Calculated properties

crystal; case; functional; remark; initial-state Zn 1s core-level shift (CLS) from the mean Zn binding energy in the defect-free film [eV]; initial-state Zn 1s core-level binding energy shift relative to the same atom in the defect-free structure [eV]
amorphous indium zinc oxide with an atomic In:Zn ratio of 2:1; "Zn atom (bonded to 4 O; 3.10 Å from the defect) at interstitial H (charge -1; as H on metal; nearest metals In at 1.8 Å, In at 2.1 Å, In at 2.4 Å, Zn at 3.0 Å and Zn at 3.1 Å)"; r2SCAN; "not checked against measurements; a learned potential made the glass; usually not the lowest form at this charge; without the cell's charged background, about 0.2 eV higher per unit of positive charge; with the core hole its sign may differ"; 0.15; -0.13
amorphous 1:1:2 indium-gallium-zinc oxide; "Zn atom (bonded to 4 O; 3.89 Å from the defect) at interstitial H (charge -1; as a hydroxyl; nearest metals Zn at 2.4 Å, In at 2.6 Å, In at 2.7 Å, Ga at 2.9 Å and Zn at 2.9 Å)"; r2SCAN; "not checked against measurements; a learned potential made the glass; it may ionize in a larger cell; metals trap two of the electrons, and in HSE06 such forms are almost never as stable as charge +1; includes a lasting rearrangement of the glass; without the cell's charged background, about 0.2 eV higher per unit of positive charge; with the core hole its sign may differ"; 0.05; 0.05
amorphous gallium zinc oxide with an atomic Ga:Zn ratio of 1:2; "Zn atom (bonded to 4 O; 2.17 Å from the defect) at an O vacancy (charge +2; the missing O was bonded to 1 Ga and 2 Zn; nearest metals Zn at 2.0 Å, Ga at 2.0 Å, Zn at 2.2 Å, Ga at 3.2 Å and Zn at 3.2 Å)"; r2SCAN; "not checked against measurements; a learned potential made the glass; includes a lasting rearrangement of the glass; without the cell's charged background, about 0.2 eV higher per unit of positive charge; with the core hole its sign may differ"; -0.01; 0.04
amorphous gallium zinc oxide with an atomic Ga:Zn ratio of 1:5; "Zn atom (bonded to 4 O; 3.48 Å from the defect) at an O vacancy (charge +2; the missing O was bonded to 1 Ga and 2 Zn; nearest metals Zn at 2.2 Å, Zn at 2.3 Å, Ga at 2.7 Å, Ga at 3.1 Å and Zn at 3.3 Å)"; r2SCAN; "not checked against measurements; a learned potential made the glass; includes a lasting rearrangement of the glass; without the cell's charged background, about 0.2 eV higher per unit of positive charge; with the core hole its sign may differ"; 0.03; -0.06
amorphous In-Zn oxide (In:Zn = 5:1); "Zn atom (bonded to 5 O; 2.87 Å from the defect) at an O vacancy holding two H (charge 0; as two H on metals; the missing O was bonded to 3 In; nearest metals In at 2.0 Å, In at 2.3 Å, In at 2.5 Å, Zn at 2.9 Å and In at 3.4 Å)"; r2SCAN; "not checked against measurements; a learned potential made the glass; with the core hole its sign may differ"; -0.02; 0.02
amorphous In-Ga-Zn oxide (In:Ga:Zn = 2:3:1); "Zn atom (bonded to 5 O; 2.48 Å from the defect) at interstitial H (charge -1; as a hydroxyl; nearest metals Ga at 2.3 Å, Zn at 2.5 Å, In at 2.6 Å, Ga at 3.1 Å and In at 3.1 Å)"; r2SCAN; "not checked against measurements; a learned potential made the glass; metals trap two of the electrons, and in HSE06 such forms are almost never as stable as charge +1; includes a lasting rearrangement of the glass; without the cell's charged background, about 0.2 eV higher per unit of positive charge; with the core hole its sign may differ"; 0.14; -0.37
amorphous In-Ga-Zn oxide (In:Ga:Zn = 1:2:1); "Zn atom (neighbours O at 1.94, 1.96 and 2.05 Å; H at 1.66 Å; nearest metal Ga at 2.91 Å; 1.66 Å from the defect) at an O vacancy holding one H (charge +1; as H on metal; the missing O was bonded to 1 In and 2 Zn; nearest metals Zn at 1.9 Å, In at 1.9 Å, Zn at 1.9 Å, Ga at 3.5 Å and Ga at 3.7 Å)"; r2SCAN; "not checked against measurements; a learned potential made the glass; includes a lasting rearrangement of the glass; without the cell's charged background, about 0.2 eV higher per unit of positive charge; with the core hole its sign may differ"; 0.79; 0.79
amorphous InGaZnO4 of low density (5.24 g/cm³); "Zn atom (bonded to 4 O; 2.49 Å from the defect) at interstitial H (charge -1; as a hydroxyl; nearest metals Zn at 2.5 Å, Zn at 2.6 Å, In at 2.8 Å, Ga at 2.9 Å and Zn at 3.1 Å)"; r2SCAN; "not checked against measurements; a learned potential made the glass; the structure isn't a minimum in HSE06; metals trap two of the electrons, and in HSE06 such forms are almost never as stable as charge +1; without the cell's charged background, about 0.2 eV higher per unit of positive charge; with the core hole its sign may differ"; 0.14; 0.58
amorphous 2:1:2 indium-gallium-zinc oxide; "Zn atom (neighbours O at 1.92, 1.96, 1.98 and 2.04 Å; nearest metal Ga at 3.25 Å; 3.1 Å from the defect) at interstitial H (charge +1; as a hydroxyl; nearest metals Zn at 2.4 Å, In at 2.7 Å, In at 2.7 Å, In at 2.8 Å and Zn at 2.9 Å)"; r2SCAN; "not checked against measurements; a learned potential made the glass; without the cell's charged background, about 0.2 eV higher per unit of positive charge; with the core hole its sign may differ"; -0.72; -0.32
amorphous gallium zinc oxide with an atomic Ga:Zn ratio of 2:1; "Zn atom (bonded to 5 O; to 4 O without the defect; 3.84 Å from the defect) at an O vacancy holding one H (charge +1; as H on metal; the missing O was bonded to 3 Ga; nearest metals Ga at 1.8 Å, Ga at 1.9 Å, Ga at 2.8 Å, Ga at 3.5 Å and Ga at 3.7 Å)"; r2SCAN; "not checked against measurements; a learned potential made the glass; includes a lasting rearrangement of the glass; without the cell's charged background, about 0.2 eV higher per unit of positive charge; with the core hole its sign may differ"; -0.27; -0.03
amorphous indium zinc oxide with an atomic In:Zn ratio of 1:5; "Zn atom (bonded to 3 O; 3.75 Å from the defect) at an O vacancy (charge +2; the missing O was bonded to 4 Zn; nearest metals Zn at 2.1 Å, Zn at 2.4 Å, Zn at 2.5 Å, Zn at 3.1 Å and Zn at 3.2 Å)"; r2SCAN; "not checked against measurements; a learned potential made the glass; includes a lasting rearrangement of the glass; without the cell's charged background, about 0.2 eV higher per unit of positive charge; with the core hole its sign may differ"; 1.05; 0.20
amorphous gallium zinc oxide with an atomic Ga:Zn ratio of 1:1; "Zn atom (bonded to 4 O; 2.41 Å from the defect) at interstitial H (charge -1; as a hydroxyl; nearest metals Zn at 2.4 Å, Zn at 2.4 Å, Zn at 2.5 Å, Zn at 2.6 Å and Ga at 2.7 Å)"; r2SCAN; "not checked against measurements; a learned potential made the glass; metals trap two of the electrons; includes a lasting rearrangement of the glass; without the cell's charged background, about 0.2 eV higher per unit of positive charge; with the core hole its sign may differ"; -0.20; -0.01
amorphous 1:4:1 indium-gallium-zinc oxide; "Zn atom (bonded to 4 O; 3.59 Å from the defect) at an O vacancy (charge +2; the missing O was bonded to 1 In and 3 Ga; nearest metals Ga at 2.1 Å, Ga at 2.2 Å, Ga at 2.3 Å, In at 2.5 Å and Ga at 3.1 Å)"; r2SCAN; "not checked against measurements; a learned potential made the glass; includes a lasting rearrangement of the glass; without the cell's charged background, about 0.2 eV higher per unit of positive charge; with the core hole its sign may differ"; 0.19; 0.20
amorphous 5:1:6 indium-gallium-zinc oxide; "Zn atom (bonded to 4 O; 2.89 Å from the defect) at an O vacancy with one H 2.5 Å away (charge -1; as H on metal; the missing O was bonded to 3 In; the metals nearest to the vacant site are In at 1.9 Å, In at 2.2 Å, In at 2.4 Å, In at 2.5 Å and Ga at 3.6 Å)"; r2SCAN; "not checked against measurements; a learned potential made the glass; it may ionize in a larger cell; metals trap two of the electrons, and in HSE06 such forms are almost never as stable as charge +1; includes a lasting rearrangement of the glass; without the cell's charged background, about 0.2 eV higher per unit of positive charge; with the core hole its sign may differ"; -0.31; 0.23
amorphous 3:2:1 indium-gallium-zinc oxide; "Zn atom (bonded to 6 O; 3.59 Å from the defect) at interstitial H (charge -1; as H on metal; nearest metals In at 1.8 Å, In at 2.2 Å, Zn at 2.8 Å, In at 3.2 Å and Ga at 3.4 Å)"; r2SCAN; "not checked against measurements; a learned potential made the glass; usually not the lowest form at this charge; without the cell's charged background, about 0.2 eV higher per unit of positive charge; with the core hole its sign may differ"; -0.19; -0.14
amorphous 1:1:4 indium-gallium-zinc oxide; "Zn atom (neighbours O at 1.94, 2.00 and 2.01 Å; H at 1.57 Å; nearest metal Zn at 2.85 Å; 1.57 Å from the defect) at an O vacancy with one H 3.6 Å away (charge -1; as H on metal; the missing O was bonded to 2 In and 2 Zn; the metals nearest to the vacant site are In at 1.8 Å, In at 2.1 Å, Zn at 2.3 Å, Zn at 2.4 Å and In at 3.5 Å)"; r2SCAN; "not checked against measurements; a learned potential made the glass; it may ionize in a larger cell; metals trap two of the electrons, and in HSE06 such forms are almost never as stable as charge +1; without the cell's charged background, about 0.2 eV higher per unit of positive charge; with the core hole its sign may differ"; 0.48; 0.31